DFT results

* Hf-doped Σ3 (112)[1-10] symmetric tilt grain boundary of fcc Cu, one solute atom per 0.63 nm²: PBEsol (remark: only its sign in r2SCAN was checked against measurements) Rice-Wang ΔW_sep per solute, most favorable free-surface site on either side of the fracture (< 0 embrittling) 0.29 eV
* arsenic at the [1-10] tilt Σ3 (112) symmetric coincidence-site-lattice grain boundary in BCC Mo, one solute atom per 0.73 nm²: RPBE (remark: only its sign in r2SCAN was checked against measurements) Rice-Wang ΔW_sep per solute, most favorable free-surface site on either side of the fracture (< 0 embrittling) -2.29 eV